Simulation summary

## TiMoRu2 in P4/mmm
LDA results
DOS within ~0.2 eV of EF: 0.754 states/eV per atom
average Fermi velocity: 4.371 10⁵ m/s

## Y2ScGaN4 in P4mm
PBEsol results
remark: without LO-TO splitting
highest phonon wavenumber at q = 0 (without LO–TO splitting): 731 1/cm

## SrCaTi2O6 in Fm-3m
r2SCAN results
formation energy: -3.4 eV per atom

## TaPdGe in P-62m
PBE results
computed band gap: 0.0 eV

## Cd2ZnS2Se in I-4m2, -0.5% biaxial strain in the (001) plane
PET-OMat-S (machine-learned potential) results
remark: without LO-TO splitting
highest phonon wavenumber at q = 0 (without LO–TO splitting): 283 1/cm

## InGa3As4 in P3m1
GFN1-xTB (tight binding) results
mean atomic volume: 24 Å3/atom

## rutile-type CaBr2
GLLB-SC results
computed band gap: 8.0 eV

## Ba2ZrTiO6 in Fm-3m, -1.5% uniaxial strain along [111]
PBE results
mean atomic volume: 14 Å3/atom

## Zn4S3Se in P3m1, +0.5% biaxial strain in the (11-20) plane
PBEsol results
lattice parameter a: 3.846 Å
lattice constant c: 12.63 Å
ρ_calc: 4.502 g cm⁻³
avg. NN distance rNN: 2.340 Å
shortest S–neighbor distance in the first coordination shell: 2.323 Å
largest S–ligand distance in the first coordination shell: 2.345 Å

## YLuAl2O6 in P-3m1, +1.6% biaxial strain in the (10-10) plane, other dimensions held
MACE-MPA-0+D3(BJ) (machine-learned potential) results
total energy per atom referenced to zero strain: 7.347 meV atom⁻¹
direction-averaged in-plane stress σip (positive for tension): 6.176 GPa

## scheelite ThGeO4, +0.75% biaxial strain in the (001) plane
PBEsol results
remark: without LO-TO splitting
highest phonon wavenumber at q = 0 (without LO–TO splitting): 740 1/cm

## AlP in Pa-3
GFN1-xTB (tight binding) results
mean atomic volume: 20 Å3/atom